Computed values

crystal & symmetry & case & method & remark & result \\
\hline
Ta2CrS5Se & Cm & - & PBEsol+DMFT & - & largest long-lived d-shell local moment in the paramagnetic state 1.773 μ_B; largest equal-time local magnetic moment of any d shell 2.490 μ_B \\
Na$_{2}$MnTeO$_{6}$ & #146 & F$_{O}$ center (3-fold site), 1 in every 24 substituted & HSE06 & - & ΔE$_{sub}$ -1.5 eV \\
BeCdHg$_{3}$S$_{5}$ & #1 & - & SevenNet-0 (machine-learned potential) & - & polycrystalline shear wave velocity 1.716 km s⁻¹; Debye temperature (elastic) 199.9 K \\
Ba2LaRuO6 & R-3 & vanadium atom occupying a ruthenium lattice site, 1 in 4 & r²SCAN & not the ground state & lattice constant a 6.065 angstrom; c-axis lattice parameter 14.65 angstrom; average of the 6 shortest interatomic distances from the doping site 1.900 angstrom; volume change per atom -0.861 % \\
NaLiZnTe$_{2}$ & #156 & - & HSE06 & - & cell volume per atom 26 A^3/atom \\
Ti$_{4}$PtZn & - & (101) slab, approximately 9 Å thick, with Hf on the outermost Ti sites & HSE03 & - & density of electronic states g(E) within roughly 0.2 eV on either side of the Fermi level 0.732 states/eV per atom \\
NaNpCO$_{5}$ & #31 & (100) facet, slab thickness = 12.2 Å & GGA-PBEsol & - & net magnetic moment μ 0.2 μ_B/atom \\
Y3Sc2In3N8 & Cm & - & HISS & - & calculated maximum gap around the Fermi energy 2.636 eV; calculated HOMO-LUMO energy gap ΔE$_{HL}$ 2.636 eV \\